Compound, Space group, Case, Method, Result
Mg3Zn2CdS3Se3, P31m, +2.4% uniaxial deformation along [0001], DFT (PBEsol), effective mass of electrons 0.15 m0
ZrHf3O8, C2/m, under 6 GPa, DFT-LDA, cell parameter a 9.481 Å; unit-cell edge length b 6.354 Å; unit-cell parameter c 4.741 Å; crystal density 8.775 g/cc; mean distance to the closest neighbouring atom 2.044 Å; average of the 6 shortest interatomic distances from the Hf site 2.048 Å
BST50 (BaSrTi2O6), Fm-3m, (001)-plane biaxial strain: -1.2%, DFT (PBEsol), crystal density 5.756 g/cc; mean distance to the closest neighbouring atom 2.114 Å; min. Ba–1NN distance 2.751 Å; longest Ba–X distance (X = first-shell neighbor) 2.779 Å; strain component in the direction normal to (001) 0.816 %
LiCuB2C2, Imm2, -0.8% uniaxial strain along [001], DFT (PBEsol), mean atomic volume 8.0 Å^3/atom